transition-state theory on r²SCAN+rVV10 predicts that the reaction Ru(EtCp)2 → C14H17Ru* + H* (by C-H scission; Ru(EtCp)2 = bis(ethylcyclopentadienyl)ruthenium) at a full inhibitor layer of acetylacetone (enol) (bound by Hacac → C5H7O2* + ½ H2; 2.7 per nm²), less one molecule per cell, on Cu (111), bare (1.48 nm² surface unit cell, gas-phase pressure of 10 Pa) (remark: not checked against measurements; the inhibitors move aside, over an unknown barrier; with estimated vibrations) has an Arrhenius activation energy Ea with the adsorbed state as initial state, T = 250 °C of 1.63 eV, a lg(A/s⁻¹) for the forward reaction of the adsorbed reactant, T = 250 °C of 13.9, a log10 of the first-order rate constant for reaction of the adsorbed species, in s⁻¹, at 250 °C of -1.8, a log10 of the rate constant of the reverse reaction in s⁻¹ at 250 °C of 8.5 and a base-10 logarithm of the reactive sticking coefficient, 250 °C of -11.2. transition-state theory on ωB97M-V//r²SCAN+rVV10 predicts that the reaction O-H* + MoOF4 → O-MoOF3* + HF on a-SiO₂ with an OH site density of 4.1 sites/nm² (1.45 nm² surface unit cell, gas-phase pressure of 10 Pa) (remark: r2SCAN+rVV10 missed its lab check on sticking probabilities; one patch of a glass that a learned potential made; the slab has a lower form) has an Arrhenius activation energy Ea with the adsorbed state as initial state, T = 250 °C of 0.48 eV, a log10 of the first-order rate constant for reaction of the adsorbed species, in s⁻¹, at 250 °C of 7.8, a log10 of the rate constant of the reverse reaction in s⁻¹ at 250 °C of 10.4 and a base-10 logarithm of the reactive sticking coefficient, 250 °C of -0.7. transition-state theory on ωB97M-V//r²SCAN+rVV10 gives the reaction [CHO2]* + Mo(CO)6 → [CHO2]Mo(CO)5* + CO at a full inhibitor layer of HCOOH (bound by HCOOH + OH* → CHO2* + H2O; 4.5 per nm²) on a-Al₂O₃ with an OH site density of 7.2 sites/nm² (1.11 nm² surface unit cell, gas-phase pressure of 10 Pa) (remark: not checked against measurements; one patch of a glass that a learned potential made; the slab has a lower form; with estimated vibrations) an Arrhenius activation energy Ea with the adsorbed state as initial state, T = 250 °C of 1.35 eV, a log10 of the first-order rate constant for reaction of the adsorbed species, in s⁻¹, at 250 °C of -0.3, a log10 of the rate constant of the reverse reaction in s⁻¹ at 250 °C of 6.0 and a base-10 logarithm of the reactive sticking coefficient, 250 °C of -11.6. transition-state theory on r²SCAN+rVV10 gives the reaction Hf(NMe2)4 → C8H23HfN4* + H* (by C-H scission; Hf(NMe2)4 = tetrakis(dimethylamido)hafnium) at a full inhibitor layer of methanesulfonic acid (bound by MeSO3H → CH3SO3* + ½ H2; 6.1 per nm²) on W (110), bare (1.48 nm² surface unit cell, gas-phase pressure of 10 Pa) (remark: not checked against measurements; an inhibitor lifts off the surface, over an unknown barrier; an unconfirmed saddle; includes a rearrangement of the surface; the inhibitors move aside, over an unknown barrier; with estimated vibrations) an Arrhenius activation energy Ea with the adsorbed state as initial state, T = 250 °C of 1.22 eV, a lg(A/s⁻¹) for the forward reaction of the adsorbed reactant, T = 250 °C of 8.5, a log10 of the first-order rate constant for reaction of the adsorbed species, in s⁻¹, at 250 °C of -3.3 and a base-10 logarithm of the reactive sticking coefficient, 250 °C of -15.8. transition-state theory on ωB97M-V//r²SCAN+rVV10 predicts that the reaction [C4H10O3P]H* + Hf(MeCp)2Me(OMe) → [C4H10O3P]Hf(MeCp)2(OMe)* + CH4 (Hf(MeCp)2Me(OMe) = methoxo(methyl)bis(methylcyclopentadienyl)hafnium) at a full inhibitor layer of butylphosphonic acid (bound by BuPO3H2 + OH* → PC4H10O3* + H2O; 3.3 per nm²) on a-HfO₂ with an OH site density of 6.7 sites/nm² (1.19 nm² surface unit cell, gas-phase pressure of 10 Pa) (remark: not checked against measurements; one patch of a glass that a learned potential made; with estimated vibrations) has an Arrhenius activation energy Ea with the adsorbed state as initial state, T = 250 °C of 1.02 eV, a log10 of the first-order rate constant for reaction of the adsorbed species, in s⁻¹, at 250 °C of 2.5 and a base-10 logarithm of the reactive sticking coefficient, 250 °C of -7.1. transition-state theory on optB88-vdW//r²SCAN+rVV10 gives the reaction phenol → OPh* + H* (by O-H scission, with the H going to the surface's N) on bare TiN(100) surface (1.16 nm² surface unit cell, gas-phase pressure of 10 Pa) (remark: r2SCAN+rVV10 missed its lab check on sticking probabilities) an Arrhenius activation energy Ea with the adsorbed state as initial state, T = 250 °C of 0.07 eV, a log10 of the first-order rate constant for reaction of the adsorbed species, in s⁻¹, at 250 °C of 11.9, a log10 of the rate constant of the reverse reaction in s⁻¹ at 250 °C of 9.9 and a base-10 logarithm of the per-site forward rate in s⁻¹ at 250 °C, assuming no reverse reaction of 4.4. transition-state theory on optB88-vdW//r²SCAN+rVV10 predicts that the reaction [C5HF6O2]* + RuO4 → [C5HF6O2]O2RuO2* at a full inhibitor layer of hexafluoroacetylacetone (enol) (bound by Hhfac + NH2* → C5HO2F6* + NH3; 1.7 per nm²) on amorphous Si₃N₄ with 4.3×10¹⁴ cm⁻² NH₂ and 4.3×10¹⁴ cm⁻² NH (1.16 nm² surface unit cell, gas-phase pressure of 10 Pa) (remark: not checked against measurements; its edge-sharing tetrahedra may be unusually reactive; one patch of a glass that a learned potential made; the slab has a lower form; with estimated vibrations) has an Arrhenius activation energy Ea with the adsorbed state as initial state, T = 250 °C of 0.51 eV, a log10 of the first-order rate constant for reaction of the adsorbed species, in s⁻¹, at 250 °C of 6.9 and a base-10 logarithm of the per-site forward rate in s⁻¹ at 250 °C, assuming no reverse reaction of 0.1. transition-state theory on r²SCAN+rVV10 gives the reaction C2H3O2* + H2 → AcOH + H* at a full inhibitor layer of acetic acid (bound by AcOH + OH* → C2H3O2* + H2O; 3.9 per nm²) on a-Ta₂O₅ with an OH site density of 4.7 sites/nm² (1.27 nm² surface unit cell, gas-phase pressure of 10 Pa) (remark: this method missed its lab check on layers' densities and losses; one patch of a glass that a learned potential made; the reference surface relaxed to a lower form; the slab has a lower form) an Arrhenius activation energy Ea with the adsorbed state as initial state, T = 250 °C of 0.78 eV, a lg(A/s⁻¹) for the forward reaction of the adsorbed reactant, T = 250 °C of 9.8, a log10 of the first-order rate constant for reaction of the adsorbed species, in s⁻¹, at 250 °C of 2.3, an Ea,des of the gaseous product at 250 °C (Arrhenius) of 1.16 eV, a log₁₀ of the Arrhenius prefactor for desorption of the gaseous reaction product, in s⁻¹, at 250 °C of 17.9 and a 250 °C desorption rate constant of the gaseous product, as log10(k/s⁻¹) of 6.7. transition-state theory on rev-vdW-DF2//r²SCAN+rVV10 gives the reaction [C2H3O2]* + MoCl5 → Cl* + [C2H3O2]MoCl4* at a full inhibitor layer of acetic acid (bound by AcOH → C2H3O2* + ½ H2; 7.6 per nm²), less one molecule per cell, on Ru (0001), bare (1.57 nm² surface unit cell, gas-phase pressure of 10 Pa) (remark: not checked against measurements; from a constrained structure, not a true saddle; the adsorbed precursor is ionized, so this holds only at about one per cell; the top may be a constrained point on the way into the layer; with estimated vibrations) an Arrhenius activation energy Ea with the adsorbed state as initial state, T = 400 °C of 1.00 eV, a log10 of the first-order rate constant for reaction of the adsorbed species, in s⁻¹, at 400 °C of 4.5 and a base-10 logarithm of the per-site forward rate in s⁻¹ at 400 °C, assuming no reverse reaction of 1.8. transition-state theory on r²SCAN+rVV10 gives the reaction PH2(tBu) → PH(tBu)* + H* (PH2(tBu) = (tert-butyl)phosphine) on bare Si0.5Ge0.5(100), with buckled dimers (p(2×2)) (1.22 nm² cell, gas at 10 Pa) (remark: this method missed its lab check on sticking probabilities; a lower path may exist; one random arrangement of the alloy) an Arrhenius activation energy Ea with the adsorbed state as initial state, T = 250 °C of 0.79 eV, a lg(A/s⁻¹) for the forward reaction of the adsorbed reactant, T = 250 °C of 12.8, a log10 of the first-order rate constant for reaction of the adsorbed species, in s⁻¹, at 250 °C of 5.2, a log10 of the rate constant of the reverse reaction in s⁻¹ at 250 °C of 2.9 and a base-10 logarithm of the per-site forward rate in s⁻¹ at 250 °C, assuming no reverse reaction of 4.3. transition-state theory on r²SCAN+rVV10 predicts that the reaction O-H* + MoOCl4 → O-MoOCl3* + HCl on a-Si₂N₂O with NH₂, OH and NH surface densities of 1.7, 3.4 and 3.4 nm⁻² (1.18 nm² surface unit cell, gas-phase pressure of 10 Pa) (remark: this method missed its lab check on sticking probabilities; its edge-sharing tetrahedra may be unusually reactive; one patch of a glass that a learned potential made; the slab has a lower form) has an Arrhenius activation energy Ea with the adsorbed state as initial state, T = 250 °C of 0.33 eV, a lg(A/s⁻¹) for the forward reaction of the adsorbed reactant, T = 250 °C of 11.6, a log10 of the first-order rate constant for reaction of the adsorbed species, in s⁻¹, at 250 °C of 8.4 and a base-10 logarithm of the reactive sticking coefficient, 250 °C of 0.0. transition-state theory on HSE06-D3(BJ)//r²SCAN+rVV10 gives the reaction B2H6 → B2H5* + H* on clean Ge(100)-p(2×2) with buckled dimers (1.28 nm² surface unit cell, gas-phase pressure of 10 Pa) (remark: r2SCAN+rVV10 missed its lab check on sticking probabilities; a lower path may exist; other bonds change too) an Arrhenius activation energy Ea with the adsorbed state as initial state, T = 250 °C of 0.58 eV, a log10 of the first-order rate constant for reaction of the adsorbed species, in s⁻¹, at 250 °C of 6.7, a log10 of the rate constant of the reverse reaction in s⁻¹ at 250 °C of -1.0 and a base-10 logarithm of the per-site forward rate in s⁻¹ at 250 °C, assuming no reverse reaction of 0.2. transition-state theory on optB88-vdW//r²SCAN+rVV10 predicts that the reaction MoO2Cl2 → MoO2Cl* + Cl* at a full inhibitor layer of butylphosphonic acid (bound by BuPO3H2 → PC4H10O3* + ½ H2; 5.9 per nm²), less one molecule per cell, on Mo (110), bare (1.54 nm² surface unit cell, gas-phase pressure of 10 Pa) (remark: not checked against measurements; from a constrained structure, not a true saddle; the adsorbed precursor is ionized, so this holds only at about one per cell; the reference layer relaxed to a lower form; the top may be a constrained point on the way into the layer; with estimated vibrations) has an Arrhenius activation energy Ea with the adsorbed state as initial state, T = 400 °C of 1.83 eV, a log10 of the first-order rate constant for reaction of the adsorbed species, in s⁻¹, at 400 °C of -1.9 and a base-10 logarithm of the per-site forward rate in s⁻¹ at 400 °C, assuming no reverse reaction of -6.3. transition-state theory on optB88-vdW//r²SCAN+rVV10 gives the reaction O-H* + Ru(tmm)(CO)3 → O-Ru(CO)3(tmm·H)* (Ru(tmm)(CO)3 = tricarbonyl(trimethylenemethane)ruthenium) at a full inhibitor layer of (dimethylamino)trimethylsilane (bound by SiMe3(NMe2) + H* → SiC3H9* + C2H7N; 2.8 per nm²), less one molecule per cell, on Cu2O(100) with 5.6 bridging OH per nm² (a model of copper's native oxide) (1.43 nm² cell, gas at 10 Pa) (remark: not checked against measurements; with estimated vibrations) an Arrhenius activation energy Ea with the adsorbed state as initial state, T = 250 °C of 1.31 eV, a log10 of the first-order rate constant for reaction of the adsorbed species, in s⁻¹, at 250 °C of 0.3, a log10 of the rate constant of the reverse reaction in s⁻¹ at 250 °C of 7.8 and a base-10 logarithm of the per-site forward rate in s⁻¹ at 250 °C, assuming no reverse reaction of -5.6. transition-state theory on r²SCAN+rVV10 gives the reaction SiH4 → SiH3* + H* (opening one of the surface's Si-Si bonds) on Si(100)-(2×1), with one H on each dimer atom (1.18 nm² cell, gas at 10 Pa) (remark: this method missed its lab check on sticking probabilities) an Arrhenius activation energy Ea with the adsorbed state as initial state, T = 250 °C of 2.31 eV, a lg(A/s⁻¹) for the forward reaction of the adsorbed reactant, T = 250 °C of 12.2, a log10 of the first-order rate constant for reaction of the adsorbed species, in s⁻¹, at 250 °C of -10.1, a log10 of the rate constant of the reverse reaction in s⁻¹ at 250 °C of -9.6 and a base-10 logarithm of the reactive sticking coefficient, 250 °C of -23.2. transition-state theory on rev-vdW-DF2//r²SCAN+rVV10 predicts that the reaction MoO2Cl2 → MoOCl2* + O* at a full inhibitor layer of butanethiol (bound by BuSH → C4H9S* + ½ H2; 6.1 per nm²) on Co (0001), bare (1.47 nm² surface unit cell, gas-phase pressure of 10 Pa) (remark: not checked against measurements; from a constrained structure, not a true saddle; the inhibitors move aside, over an unknown barrier; the top may be a constrained point on the way into the layer; with estimated vibrations) has an Arrhenius activation energy Ea with the adsorbed state as initial state, T = 400 °C of 2.81 eV, a log10 of the first-order rate constant for reaction of the adsorbed species, in s⁻¹, at 400 °C of -8.2, a log10 of the rate constant of the reverse reaction in s⁻¹ at 400 °C of 3.7 and a base-10 logarithm of the per-site forward rate in s⁻¹ at 400 °C, assuming no reverse reaction of -18.2.